Computed values

Within r2SCAN, orthorhombic Au4Bi4O4SeS3 (Imm2) is found to have an E_mix (ref. AuBiOS and AuBiOSe, both Cmme) of 1.988 meV per atom.